Calculated properties

compound	case	functional	remark	minimum Ni–C bond length [angstrom]	longest Ni–C bond [angstrom]	vertical offset Δz from the highest non-H atom of the pre-adsorption surface [angstrom]
α-cristobalite SiO₂(101) slab terminated by 2.4 Me3SiO and 2.4 OH groups per nm² of surface	Ni atom (in C10H10Ni; bonded to 8 C) of reacted NiCp2 (turned into C11H13Ni (with CH3 from the slab, on Si)), adsorbed at an areal density of 0.61/nm²	r²SCAN+rVV10	one of several forms of this termination; other products may be lower	1.88	2.13	0.6